Simulation summary

Calculations on one F atom replacing one O atom in a-InGaZnO4 at a reduced density of 5.53 g/cm³ (charge: +1, species: fluoride, F neighbors: Ga 1.92 Å, Zn 2.09 Å) with DFT-r2SCAN (remark: a learned potential made the glass) yield a wavenumber of the highest harmonic normal mode of the defect in a frozen host of 378 cm⁻¹ and a Bader charge of that F of -0.78 e.